Calculations on trigonal barium iridium platinum oxide (BaIrPtO6) (space group P312) ((0001) plane strained biaxially by +0.5%) with DFT (LDA) yield a D(E) averaged from about 0.2 eV below to about 0.2 eV above EF of 0.791 states/eV per atom, a spin polarization near the Fermi level of 5.52 % and a max. atomic spin moment ms of 0.352 μ_B.